Simulation summary

crystal & symmetry & system & method & remark & result & experimental value \\
\hline
CrB-type YSi & Cmcm & (010) surface & r²SCAN & - & adsorption energy of whole N2 in r2SCAN -0.81 eV & - \\
NiCu4Ge & #164 & - & r²SCAN & - & volume 11.8 Å³/atom & - \\
modderite (cobalt arsenide) & - & (011) facet & r²SCAN & - & work function 4.97 eV & - \\
(10-1)-oriented ferric oxide surface & #12 & - & r²SCAN & - & surface energy 1.09 J/m2 & Fe2O3 (haematite, R-3c): mean surface energy = 1.357 J/m² (surface free energy in vacuo) \\
Mg3IrO6 & #148 & - & r²SCAN & - & density 5.54 g/cm³; energy above competing phases 27 meV/atom; cohesive energy 5.00 eV/atom & - \\
(111)-oriented Rb2LiLaH6 surface & #225 & - & r²SCAN & - & ionization energy 3.57 eV & - \\
LiTiSi & #194 & - & r²SCAN & - & net magnetic moment 0.00 μB/atom & - \\
GeSi4 & I41/a & - & r²SCAN & - & shear modulus 67 GPa; Young's modulus 161 GPa & Si0.8Ge0.2 (alloy, Fd-3m): Young's modulus = 141 GPa (polycrystal, n-type, spark plasma sintered, nanoindentation) \\
TiCr2B4 & #71 & - & r²SCAN & - & net magnetic moment 0.00 μB/atom & - \\
(0001)-oriented Cs3Y6Sb2AsTe6 surface & #162 & - & r²SCAN+rVV10 & - & surface energy 0.48 J/m2 & - \\
Rb2Te3 & Cmc21 & - & HSE06 & - & computed least direct gap 1.20 eV & - \\
lithium iron(III) oxide & #227 & - & HSE06 & - & largest atomic moment 4.04 μB; magnetisation 1.61 T & LiFeO2 (tetragonal, I41/amd): ordered moment = 4.5 μB (for Fe, 77 K) \\
(10-1)-oriented Zr3NiSi3 surface & #12 & non-spin-polarized & r²SCAN & - & work function 3.54 eV & - \\
Li4O(OH)2 & #139 & - & optB86b-vdW & - & net magnetic moment 0.00 μB/atom & - \\
Dy10TiSi9O34 & #8 & - & r²SCAN & 4f levels left out & computed band gap 3.83 eV & - \\
CaCdBe(SO4)F4 & Pmma & - & HSE06 & - & computed least direct gap 5.97 eV & - \\